DFT results

compound  space group  method  birefringence  refractive index  experimental value
Ca3PbSe4  Pmmm  HSEsol, of the electrons alone, at long wavelengths  0.314  2.618  -
Sr$_{3}$GeO$_{5}$  I4/mcm  r²SCAN0, of the electrons alone, at long wavelengths  0.012  1.779  -
Cd$_{2}$SiO$_{4}$ (cadmium orthosilicate)  Pnma  HSE06, of the electrons alone, at long wavelengths  0.034  1.699  Cd2SiO4 (Fddd): size of the birefringence 0.014 (at 589 nm)
Li$_{3}$CuNb$_{4}$O$_{12}$  P1  r²SCAN, of the electrons alone, at long wavelengths  0.153  2.411  -